| formula | space group | case | method | remark | result |
|---|---|---|---|---|---|
| WMoS4 | Pnma, orthorhombic | (001) facet, against: TiO2 | band alignment (HSE06, as a correction to r2SCAN+rVV10) | - | CBO with respect to rutile TiO2 (HSE06, lowest-energy surface) 0.81 eV; energy barrier for hole transfer from rutile-phase TiO2 calculated with HSE06 -2.71 eV; lowest energy barrier for charge injection from rutile-phase TiO2 with the HSE06 hybrid functional -2.71 eV |
| aluminum monotelluride | P63/mmc, hexagonal | (0001) facet, against: TiO2 | band alignment (HSE06, as a correction to r2SCAN+rVV10) | - | CBO with respect to rutile TiO2 (HSE06, lowest-energy surface) 1.22 eV; energy barrier for hole transfer from rutile-phase TiO2 calculated with HSE06 -3.48 eV; lowest energy barrier for charge injection from rutile-phase TiO2 with the HSE06 hybrid functional -3.48 eV |
| Al5Si4C4N5 | Cmc21, orthorhombic | (010) facet | band alignment (HSE06, as a correction to r2SCAN+rVV10) | from the mean of two faces 1.6 eV apart; about 0.7 eV more on a face of like energy | CBO with respect to rutile TiO2 (HSE06, lowest-energy surface) 3.02 eV |
| molybdenum ditelluride | P63/mmc, hexagonal | (0001) facet, against: TiO2 | band alignment (HSE06, as a correction to r2SCAN+rVV10) | - | CBO with respect to rutile TiO2 (HSE06, lowest-energy surface) 0.99 eV; energy barrier for hole transfer from rutile-phase TiO2 calculated with HSE06 -3.50 eV; lowest energy barrier for charge injection from rutile-phase TiO2 with the HSE06 hybrid functional -3.50 eV |